{"formula": "AgS", "sg": "P-6m2", "xc": "r²SCAN", "calculated density [g/cm^3]": 5.24, "E_hull (compound itself excluded from the hull) [meV per atom]": 44, "energy of cohesion [eV per atom]": 2.97, "density of states at the Fermi level [per eV per atom]": 0.31}
{"formula": "SrCdSbH", "sg": "P3m1", "xc": "r²SCAN", "calculated density [g/cm^3]": 5.56, "E_hull (compound itself excluded from the hull) [meV per atom]": 13, "energy of cohesion [eV per atom]": 2.60}
{"formula": "CuPtPS2", "sg": "Cmc21", "xc": "r²SCAN", "calculated density [g/cm^3]": 7.08, "E_hull (compound itself excluded from the hull) [meV per atom]": -46, "energy of cohesion [eV per atom]": 4.32}
{"formula": "KNa(IO3)2", "sg": "P21/c", "xc": "r²SCAN", "calculated density [g/cm^3]": 4.03, "energy of cohesion [eV per atom]": 3.10}